{"formula": "ZrBrCl", "sg": "R3m", "case": "2D sheet, 2 monolayers", "xc": "DFT-LDA", "orientationally averaged effective hole mass (harmonic average) [m₀]": 0.438}
{"formula": "GaCrAg₂F₈", "sg": "Cmmm", "xc": "r²SCAN", "remark": "doubtful", "orientationally averaged effective hole mass (harmonic average) [m₀]": 3.632}
{"formula": "Mo₄TeS₇", "sg": "R3m", "xc": "SG4", "orientationally averaged effective hole mass (harmonic average) [m₀]": 0.920}
{"formula": "niobium oxide dibromide", "sg": "P-1", "case": "2D sheet, 1L", "xc": "r²SCAN", "remark": "doubtful", "orientationally averaged effective hole mass (harmonic average) [m₀]": 4.682}
{"formula": "CaRbCO₃F", "sg": "P-6m2", "xc": "r2SCAN+D3(BJ)-ATM", "remark": "doubtful", "orientationally averaged effective hole mass (harmonic average) [m₀]": 1.590}
{"formula": "Al₈GaInP₈Sb₂", "sg": "C2", "xc": "r²SCAN", "orientationally averaged effective hole mass (harmonic average) [m₀]": 0.338, "mixing enthalpy with respect to Imm2 InAl₄P₄Sb and Imm2 GaAl₄P₄Sb [meV/atom]": 1.242}
{"formula": "As₂OS₂", "sg": "P1", "case": "2D sheet, 1L", "xc": "r2SCAN+D3(BJ)", "orientationally averaged effective hole mass (harmonic average) [m₀]": 1.470}
{"formula": "MgZnSi2O6", "sg": "C2/c", "xc": "GGA-PBEsol", "orientationally averaged effective hole mass (harmonic average) [m₀]": 4.853, "Hill shear modulus [GPa]": 60.42, "polycrystalline Young's modulus (Hill) [GPa]": 148.9, "Poisson's ratio from the Hill-averaged bulk and shear moduli": 0.232, "isotropic aggregate V_P [km s⁻¹]": 6.870}